First-principles data

LiCoV4O8 (space group R-3m), neutral O vacancy, O-rich by r2SCAN meta-GGA -> E_f 5.38 eV
Na6WN4 (space group P42/nmc), neutral N vacancy, N-rich by r2SCAN meta-GGA -> E_f 2.63 eV
cubic LaSr3AsSe3 (space group I-43m), neutral vacant selenium site (VSe), Se-rich by r2SCAN+rVV10 -> E_f 5.04 eV
orthorhombic Sr10As2Se7 (space group Pnnm), neutral vacant selenium site (VSe), Se-rich by r2SCAN meta-GGA -> E_f 5.05 eV
monoclinic Nb17Hf16Ge15 (space group Cm), neutral vacant niobium site (VNb), Nb-rich by r2SCAN meta-GGA -> E_f 0.40 eV
monoclinic GeSi2O6 (space group C2), neutral vacant oxygen site (VO), O-rich by r2SCAN meta-GGA -> E_f 3.34 eV
monoclinic ZnKH3 (space group C2/c), neutral vacant zinc site (VZn), Zn-rich by r2SCAN meta-GGA -> E_f 0.84 eV
cubic Ru2TaSc (space group Fm-3m), neutral vacant tantalum site (VTa), Ta-rich by r2SCAN meta-GGA -> E_f 3.82 eV
cubic VMn3N4 (space group Pm-3m), neutral vacant nitrogen site (Va_N), N-rich by r2SCAN meta-GGA -> E_f 0.81 eV
orthorhombic gadolinium scandate (space group Pnma), neutral vacant scandium site (VSc), Sc-rich by r2SCAN meta-GGA -> E_f 14.59 eV
monoclinic Sr8SiBi2Te3 (space group C2), neutral vacant tellurium site (VTe), Te-rich by r2SCAN+rVV10 -> E_f 4.52 eV
hexagonal SnZr2N (space group P63/mmc), neutral vacant nitrogen site (VN), N-rich by r2SCAN meta-GGA -> E_f 3.75 eV
wolframite nickel tungstate, neutral vacant oxygen site (VO), O-rich by r2SCAN+U -> E_f 5.33 eV
tetragonal lanthanum vanadate, neutral vacant oxygen site (Va_O), O-rich by PBE0 -> E_f 5.15 eV
tetragonal Co8Hf6Sc3 (space group P4/m), neutral vacant scandium site (VSc), Sc-rich by r2SCAN meta-GGA -> E_f 0.30 eV
orthorhombic SnSr4Se2S3 (space group Imm2), neutral vacant selenium site (VSe), Se-rich by r2SCAN meta-GGA -> E_f 4.83 eV
tetragonal Pt2CoV (space group I4/mmm), neutral vacant cobalt site (Va_Co), Co-rich by r2SCAN meta-GGA -> E_f 0.92 eV
spinel magnesium orthogermanate, neutral vacant oxygen site (VO), O-rich by r2SCAN meta-GGA -> E_f 5.00 eV
tetragonal Cr4LaC4 (space group I4/m), neutral vacant carbon site (VC), C-rich by r2SCAN meta-GGA -> E_f 1.54 eV
Li2MgHfZrN4 (space group P2/c), neutral N vacancy, N-rich by r2SCAN meta-GGA -> E_f 4.19 eV
orthorhombic Be2Zn25S26 (space group Imm2), neutral vacant zinc site (VZn), Zn-rich by r2SCAN meta-GGA -> E_f 0.55 eV
tetragonal GaRhTi6 (space group P4/mmm), neutral vacant gallium site (VGa), Ga-rich by r2SCAN meta-GGA -> E_f 3.93 eV
cubic AlPtTa (space group F-43m), neutral vacant aluminum site (VAl), Al-rich by r2SCAN meta-GGA -> E_f 4.63 eV
monoclinic Sr11Sb4Te5 (space group Cc), neutral vacant tellurium site (VTe), Te-rich by r2SCAN+rVV10 -> E_f 4.46 eV